Computed values

According to HSE06 with spin–orbit coupling, HgxCd1−xTe (x = 0.5)/ZnxCd1−xTe (x = 0.0625), strained to CdTe (001) has a barrier height for electrons going from Hg0.5Cd0.5Te to Zn0.0625Cd0.9375Te of 0.603 eV, a barrier height for holes going from Hg0.5Cd0.5Te to Zn0.0625Cd0.9375Te of 0.240 eV, a theoretical energy gap of Hg0.5Cd0.5Te of 0.425 eV and a theoretical energy gap of Zn0.0625Cd0.9375Te of 1.268 eV.
At the HSE06 with spin–orbit coupling level, Si1−xGex (x = 0.625)/Ge, strained to Ge (001) shows a barrier height for electrons going from Si0.375Ge0.625 to Ge of 0.216 eV, a barrier height for holes going from Si0.375Ge0.625 to Ge of -0.220 eV, a theoretical energy gap of Si0.375Ge0.625 of 0.719 eV and a theoretical energy gap of Ge of 0.716 eV.
According to HSE06 with spin–orbit coupling, AlxGa1−xSb (x = 0.1875)/AlSb, strained to AlSb (001) has a barrier height for electrons going from Al0.1875Ga0.8125Sb to AlSb of 0.436 eV, a barrier height for holes going from Al0.1875Ga0.8125Sb to AlSb of 0.416 eV, a theoretical energy gap of Al0.1875Ga0.8125Sb of 0.691 eV and a theoretical energy gap of AlSb of 1.543 eV.
According to HSE06 with spin–orbit coupling, Al0.4375Ga0.5625As/Al0.25Ga0.75As on GaAs(001) has a barrier height for electrons going from Al0.4375Ga0.5625As to Al0.25Ga0.75As of -0.185 eV, a barrier height for holes going from Al0.4375Ga0.5625As to Al0.25Ga0.75As of -0.108 eV, a theoretical energy gap of Al0.4375Ga0.5625As of 1.916 eV and a theoretical energy gap of Al0.25Ga0.75As of 1.623 eV.
According to HSE06 with spin–orbit coupling, GaSb/In0.625Al0.375As on GaSb(001) has a barrier height for electrons going from GaSb to In0.625Al0.375As of -0.419 eV, a barrier height for holes going from GaSb to In0.625Al0.375As of 0.628 eV, a theoretical energy gap of GaSb of 0.589 eV and a theoretical energy gap of In0.625Al0.375As of 0.798 eV.
According to HSE06 with spin–orbit coupling, InP/ZnxMg1−xSe (x = 0.625), strained to InP (110) (remark: this method failed a lab check: barrier for electrons) has a barrier height for electrons going from InP to Zn0.625Mg0.375Se of 0.316 eV.
According to a dielectric-dependent hybrid with spin–orbit coupling, PbTiO3/AgTaO3, strained to AgTaO3 (001) (remark: this method failed a lab check: barrier for electrons) has a barrier height for electrons going from PbTiO3 to AgTaO3 of 0.318 eV.
According to HSE06 with spin–orbit coupling, InP1−xSbx (x = 0.5625)/GaSb, strained to GaSb (001) has a barrier height for electrons going from InP0.4375Sb0.5625 to GaSb of 0.405 eV, a barrier height for holes going from InP0.4375Sb0.5625 to GaSb of -0.192 eV, a theoretical energy gap of InP0.4375Sb0.5625 of 0.376 eV and a theoretical energy gap of GaSb of 0.589 eV.